cubic BaCl<sub>2</sub>
functional: DFT (PBEsol)
remark: without LO-TO splitting
highest optical phonon frequency at Γ: 166 cm-1

AgAl3 in I4/mmm
functional: r2SCAN meta-GGA
phonon-limited in-plane resistivity ρ<sub>ab</sub> at 300 K: 5.732 μΩ·cm
phonon-limited electrical resistivity ρ<sub>c</sub> at 300 K: 6.352 μΩ·cm
electron-phonon coupling strength λ: 0.520
electronic mean free path at T = 300 K: 11.95 nm

CdAs<sub>2</sub>O<sub>6</sub> in P-31m, #162
functional: DFT-LDA
conduction-band effective mass: 0.26 m0

HfWCN in P3m1
functional: r2SCAN meta-GGA
remark: without LO-TO splitting
highest optical phonon frequency at Γ: 713 cm-1